[SevenNet-l3i5 (machine-learned potential)] GaAl2In2N4As (Imm2, #44): lowest zone-centre optic mode frequency (negative when imaginary) = 73.39 cm^-1